Calculated properties

Ba2ZnP2 [Ibam] by r²SCAN+rVV10 -> heat of formation -1.11 eV/atom